DFT results

Calculations on Y3Au2In [P4/mmm] with MS-B86bl yield a V/N of 24.4 Å³ per atom.